TiFeCoGe (F-43m); LDA; electronic DOS in a window of about ±0.2 eV centered on the Fermi energy 0.688 states/eV per atom; average electron speed at the Fermi level 1.845 10⁵ m/s; spin polarization near the Fermi level 56.47 %; max. atomic spin moment ms 0.479 μ_B
Sr3Zn4Si2 (C2/m), at 6 GPa; PBEsol; electronic DOS in a window of about ±0.2 eV centered on the Fermi energy 0.395 states/eV per atom
ZrFePb2O6 (Fm-3m), same cell size and shape as TiFePb2O6; PBEsol; electronic DOS in a window of about ±0.2 eV centered on the Fermi energy 0.321 states/eV per atom; spin polarization near the Fermi level -100 %; max. atomic spin moment ms 1.552 μ_B
NiCo3Ge3Si (R3), -0.8% (10-10) biaxial strain; PBEsol; electronic DOS in a window of about ±0.2 eV centered on the Fermi energy 0.425 states/eV per atom; elastic strain energy 1.598 meV per atom; average in-plane normal stress (+ tensile, − compressive) -2.790 GPa
Ir3CuAl6 (P3m1), +2% biaxial strain in the (0001) plane; r²SCAN; electronic DOS in a window of about ±0.2 eV centered on the Fermi energy 0.414 states/eV per atom; average in-plane normal stress (+ tensile, − compressive) 5.752 GPa
Mg5Pd3 (Cmmm); r²SCAN; electronic DOS in a window of about ±0.2 eV centered on the Fermi energy 0.353 states/eV per atom
InGaNSb (P3m1), under 6 GPa pressure; r²SCAN; electronic DOS in a window of about ±0.2 eV centered on the Fermi energy 0.278 states/eV per atom
Co2AgNi5 (P2), +1.5% (001) biaxial strain; MS-B86bl; electronic DOS in a window of about ±0.2 eV centered on the Fermi energy 0.831 states/eV per atom; spin polarization near the Fermi level -64.13 %; max. atomic spin moment ms 1.937 μ_B
ScTi2N3 (P-3m1); AM05; electronic DOS in a window of about ±0.2 eV centered on the Fermi energy 0.328 states/eV per atom
Hf3MoCo2Ge3 (Amm2); r²SCAN; electronic DOS in a window of about ±0.2 eV centered on the Fermi energy 0.499 states/eV per atom; shear modulus (VRH average) 95.09 GPa; isotropic Young's modulus in the Voigt–Reuss–Hill (VRH) scheme 243.1 GPa; Hill-averaged Poisson ratio 0.278; longitudinal sound velocity vl (polycrystalline) 5.205 km s⁻¹; transverse sound velocity vt of the polycrystalline aggregate 2.886 km s⁻¹
AuSnSb (F-43m); vdW-DF-cx (remark: doubtful); electronic DOS in a window of about ±0.2 eV centered on the Fermi energy 0.323 states/eV per atom
Cu2HgPbS4 (I-42m); r²SCAN; electronic DOS in a window of about ±0.2 eV centered on the Fermi energy 0.234 states/eV per atom